Simulation summary

crystal, space group, case, method, p-type Fermi surface complexity factor calculated with the HSE06 hybrid functional, assured hole Fermi surface complexity factor (HSE06), minimum vertical separation between the two highest valence bands near the VBM (HSE06) [eV], electron–hole directional contrast (HSE06), heavier-carrier mean m* from HSE06 [m₀]
ZrTeSe2, Pmn21, carriers: both, HSE06, 3.9, 3.9, 0.05, 100.0, 0.54